A substitutional erbium impurity at the germanium site in hexagonal germania was studied in DD-RSH-CAM (remark: this charge state isn't settled), where its distance from the Er atom to its nearest neighbour, O (charge +3) equals 1.98 Å, its displacement of the Er atom from the lattice site (charge +3) equals 2.22 Å, its distance from the Er atom to its nearest neighbour, O (charge +2) equals 2.03 Å, its displacement of the Er atom from the lattice site (charge +2) equals 1.89 Å, its distance from the Er atom to its nearest neighbour, O (charge 0) equals 2.04 Å and its displacement of the Er atom from the lattice site (charge 0) equals 0.48 Å.

An Er dopant on a Dy site (Er_Dy) in cubic dysprosium oxide (on the 8a site with 6 O neighbours at a mean 2.28 Å) was studied in HSE06 (remark: this charge state isn't settled), where its distance from the Er atom to its nearest neighbour, O (charge +2) equals 2.13 Å and its displacement of the Er atom from the lattice site (charge +2) equals 0.34 Å.

Within DD-RSH-CAM, an Er dopant on a Nb site (Er_Nb) in ferroelectric lithium niobate (remark: this charge state isn't settled) is found to have a distance from the Er atom to its nearest neighbour, O (charge 0) of 2.15 Å, a displacement of the Er atom from the lattice site (charge 0) of 0.11 Å, a distance from the Er atom to its nearest neighbour, O (charge -2) of 2.15 Å and a displacement of the Er atom from the lattice site (charge -2) of 0.05 Å.